- NiPdCu8In2 (Immm): PBEsol (remark: doubtful: the cell and its end members may not have kept one structure) mixing energy relative to PdCu4In and NiCu4In in the P6/mmm structure 1.508 meV per atom